{"compound": "bcc Au(311) surface", "system": "d_slab = 12.2 Å", "method": "LDA (VWN)", "N(E) within ~0.2 eV of EF [states/eV per atom]": 0.286}